1. beryllium–bismuth neutral-atom pair in isolation, lowest electronic state found, relative to the separated-atom limit: scalar-relativistic CCSD(T) (remark: not checked against measurements) interaction potential at an internuclear distance of 0.7 Å 210.1 eV
2. sulfur–calcium neutral-atom pair in isolation, lowest electronic state found, relative to the separated-atom limit: scalar-relativistic r²SCAN (remark: not checked against measurements) interaction potential at an internuclear distance of 0.15 Å 11145.0 eV, interaction potential at an internuclear distance of 0.2 Å 6394.2 eV, interaction potential at an internuclear distance of 0.25 Å 4072.0 eV, interaction potential at an internuclear distance of 0.3 Å 2802.9 eV, interaction potential at an internuclear distance of 0.35 Å 1929.4 eV, interaction potential at an internuclear distance of 0.4 Å 1363.7 eV
3. neon–rubidium neutral-atom pair in isolation, lowest electronic state found, relative to the separated-atom limit: scalar-relativistic LDA (remark: not checked against measurements) interaction potential at an internuclear distance of 1.8 Å 3.238 eV, interaction potential at an internuclear distance of 2 Å 1.374 eV, interaction potential at an internuclear distance of 2.2 Å 0.550 eV, interaction potential at an internuclear distance of 2.4 Å 0.203 eV, interaction potential at an internuclear distance of 2.6 Å 0.063 eV, interaction potential at an internuclear distance of 2.8 Å 0.010 eV
4. an isolated pair of neutral C and Tl atoms, lowest electronic state found, relative to the separate atoms: scalar-relativistic MP2 (remark: not checked against measurements; lacks spin-orbit coupling, which matters here) interaction potential at an internuclear distance of 0.8 Å 153.5 eV, interaction potential at an internuclear distance of 0.9 Å 93.84 eV, interaction potential at an internuclear distance of 1 Å 58.34 eV, interaction potential at an internuclear distance of 1.1 Å 36.35 eV, interaction potential at an internuclear distance of 1.2 Å 22.34 eV, interaction potential at an internuclear distance of 1.3 Å 13.32 eV
5. an isolated pair of neutral Si and Cl atoms, lowest electronic state found, relative to the separate atoms: scalar-relativistic Hartree-Fock (remark: not checked against measurements) interaction potential at an internuclear distance of 1.5 Å 4.222 eV, interaction potential at an internuclear distance of 1.6 Å 1.005 eV, interaction potential at an internuclear distance of 1.8 Å -2.127 eV
6. yttrium–molybdenum neutral-atom pair in isolation, lowest electronic state found, relative to the separated-atom limit: scalar-relativistic MP2 (remark: not checked against measurements) interaction potential at an internuclear distance of 1.8 Å 0.526 eV, interaction potential at an internuclear distance of 2.2 Å -0.712 eV
7. an isolated pair of neutral Fe and Mo atoms, lowest electronic state found, relative to the separate atoms: scalar-relativistic ωB97M-V (remark: not checked against measurements) interaction potential at an internuclear distance of 1.2 Å 32.64 eV, interaction potential at an internuclear distance of 1.3 Å 17.99 eV, interaction potential at an internuclear distance of 1.4 Å 9.580 eV, interaction potential at an internuclear distance of 1.5 Å 5.009 eV, interaction potential at an internuclear distance of 1.6 Å 2.739 eV, interaction potential at an internuclear distance of 1.8 Å 1.142 eV
8. helium–sulfur neutral-atom pair in isolation, lowest electronic state found, relative to the separated-atom limit: scalar-relativistic ωB97M-V (remark: not checked against measurements) interaction potential at an internuclear distance of 0.05 Å 6614.0 eV, interaction potential at an internuclear distance of 0.07 Å 4239.2 eV, interaction potential at an internuclear distance of 0.1 Å 2536.6 eV, interaction potential at an internuclear distance of 0.125 Å 1787.9 eV, interaction potential at an internuclear distance of 0.15 Å 1321.1 eV, interaction potential at an internuclear distance of 0.2 Å 800.4 eV
9. sodium–lead neutral-atom pair in isolation, lowest electronic state found, relative to the separated-atom limit: scalar-relativistic LDA (remark: not checked against measurements; lacks spin-orbit coupling, which matters here) interaction potential at an internuclear distance of 2.6 Å -1.175 eV
10. an isolated pair of neutral Cu and Y atoms, lowest electronic state found, relative to the separate atoms: scalar-relativistic LDA (remark: not checked against measurements) interaction potential at an internuclear distance of 0.6 Å 1005.5 eV, interaction potential at an internuclear distance of 0.7 Å 547.3 eV, interaction potential at an internuclear distance of 0.8 Å 308.5 eV, interaction potential at an internuclear distance of 0.9 Å 182.4 eV, interaction potential at an internuclear distance of 1 Å 111.5 eV, interaction potential at an internuclear distance of 1.1 Å 69.20 eV
11. carbon–titanium neutral-atom pair in isolation, lowest electronic state found, relative to the separated-atom limit: scalar-relativistic CCSD(T) (remark: not checked against measurements) interaction potential at an internuclear distance of 0.1 Å 9695.2 eV, interaction potential at an internuclear distance of 0.125 Å 6806.2 eV, interaction potential at an internuclear distance of 0.15 Å 5018.4 eV, interaction potential at an internuclear distance of 0.2 Å 2955.2 eV, interaction potential at an internuclear distance of 0.25 Å 1851.8 eV, interaction potential at an internuclear distance of 0.3 Å 1220.8 eV
12. an isolated pair of neutral H and C atoms, lowest electronic state found, relative to the separate atoms: scalar-relativistic ωB97M-V (remark: not checked against measurements) interaction potential at an internuclear distance of 0.6 Å 9.268 eV, interaction potential at an internuclear distance of 0.7 Å 2.710 eV, interaction potential at an internuclear distance of 0.8 Å -0.797 eV, interaction potential at an internuclear distance of 0.9 Å -2.588 eV
13. an isolated pair of neutral Pd and Pb atoms, lowest electronic state found, relative to the separate atoms: scalar-relativistic ωB97M-V (remark: not checked against measurements; lacks spin-orbit coupling, which matters here) interaction potential at an internuclear distance of 2 Å 1.482 eV, interaction potential at an internuclear distance of 2.2 Å -0.910 eV, interaction potential at an internuclear distance of 2.4 Å -1.581 eV
14. an isolated pair of neutral Ar and Cu atoms, lowest electronic state found, relative to the separate atoms: scalar-relativistic CCSD(T) (remark: not checked against measurements) interaction potential at an internuclear distance of 0.5 Å 1006.0 eV, interaction potential at an internuclear distance of 0.6 Å 544.3 eV, interaction potential at an internuclear distance of 0.7 Å 300.1 eV, interaction potential at an internuclear distance of 0.8 Å 175.7 eV, interaction potential at an internuclear distance of 0.9 Å 108.8 eV, interaction potential at an internuclear distance of 1 Å 69.98 eV
15. beryllium–aluminum neutral-atom pair in isolation, lowest electronic state found, relative to the separated-atom limit: scalar-relativistic CCSD(T) (remark: not checked against measurements) interaction potential at an internuclear distance of 0.05 Å 10733.2 eV, interaction potential at an internuclear distance of 0.07 Å 6875.8 eV, interaction potential at an internuclear distance of 0.1 Å 4114.7 eV, interaction potential at an internuclear distance of 0.125 Å 2896.7 eV, interaction potential at an internuclear distance of 0.15 Å 2134.5 eV, interaction potential at an internuclear distance of 0.2 Å 1283.5 eV
16. indium–thallium neutral-atom pair in isolation, lowest electronic state found, relative to the separated-atom limit: scalar-relativistic Hartree-Fock (remark: not checked against measurements; lacks spin-orbit coupling, which matters here) interaction potential at an internuclear distance of 2 Å 5.294 eV, interaction potential at an internuclear distance of 2.2 Å 2.128 eV, interaction potential at an internuclear distance of 2.4 Å 0.685 eV, interaction potential at an internuclear distance of 2.6 Å 0.062 eV
17. an isolated pair of neutral K atoms, lowest electronic state found, relative to the separate atoms: scalar-relativistic LDA (remark: not checked against measurements) interaction potential at an internuclear distance of 1.8 Å 6.393 eV, interaction potential at an internuclear distance of 2 Å 3.165 eV, interaction potential at an internuclear distance of 2.2 Å 1.549 eV, interaction potential at an internuclear distance of 2.4 Å 0.702 eV, interaction potential at an internuclear distance of 2.6 Å 0.207 eV, interaction potential at an internuclear distance of 2.8 Å -0.119 eV
18. an isolated pair of neutral Mg and Tc atoms, lowest electronic state found, relative to the separate atoms: scalar-relativistic Hartree-Fock (remark: not checked against measurements) interaction potential at an internuclear distance of 1.8 Å 5.978 eV, interaction potential at an internuclear distance of 2 Å 3.379 eV, interaction potential at an internuclear distance of 2.2 Å 1.907 eV, interaction potential at an internuclear distance of 2.4 Å 1.131 eV
19. fluorine–zirconium neutral-atom pair in isolation, lowest electronic state found, relative to the separated-atom limit: scalar-relativistic r²SCAN (remark: not checked against measurements) interaction potential at an internuclear distance of 0.45 Å 996.8 eV, interaction potential at an internuclear distance of 0.5 Å 744.3 eV, interaction potential at an internuclear distance of 0.6 Å 424.2 eV, interaction potential at an internuclear distance of 0.7 Å 239.7 eV
20. an isolated pair of neutral As and Cd atoms, lowest electronic state found, relative to the separate atoms: scalar-relativistic r²SCAN (remark: not checked against measurements) interaction potential at an internuclear distance of 2.2 Å 0.460 eV, interaction potential at an internuclear distance of 2.4 Å -0.145 eV, interaction potential at an internuclear distance of 2.6 Å -0.377 eV
21. carbon–fluorine neutral-atom pair in isolation, lowest electronic state found, relative to the separated-atom limit: scalar-relativistic MP2 (remark: not checked against measurements) interaction potential at an internuclear distance of 0.05 Å 11172.2 eV, interaction potential at an internuclear distance of 0.07 Å 7154.4 eV, interaction potential at an internuclear distance of 0.1 Å 4288.9 eV, interaction potential at an internuclear distance of 0.125 Å 3018.9 eV, interaction potential at an internuclear distance of 0.15 Å 2215.1 eV, interaction potential at an internuclear distance of 0.2 Å 1302.2 eV
22. neon–tin neutral-atom pair in isolation, lowest electronic state found, relative to the separated-atom limit: scalar-relativistic MP2 (remark: not checked against measurements) interaction potential at an internuclear distance of 1.8 Å 2.741 eV, interaction potential at an internuclear distance of 2 Å 1.284 eV, interaction potential at an internuclear distance of 2.2 Å 0.602 eV, interaction potential at an internuclear distance of 2.4 Å 0.272 eV, interaction potential at an internuclear distance of 2.6 Å 0.113 eV, interaction potential at an internuclear distance of 2.8 Å 0.038 eV
23. aluminum–gold neutral-atom pair in isolation, lowest electronic state found, relative to the separated-atom limit: scalar-relativistic ωB97M-V (remark: not checked against measurements) interaction potential at an internuclear distance of 2 Å -2.202 eV
24. nitrogen–iridium neutral-atom pair in isolation, lowest electronic state found, relative to the separated-atom limit: scalar-relativistic MP2 (remark: not checked against measurements; lacks spin-orbit coupling, which matters here) interaction potential at an internuclear distance of 0.8 Å 133.3 eV, interaction potential at an internuclear distance of 0.9 Å 72.29 eV, interaction potential at an internuclear distance of 1 Å 37.55 eV, interaction potential at an internuclear distance of 1.1 Å 17.24 eV, interaction potential at an internuclear distance of 1.2 Å 5.230 eV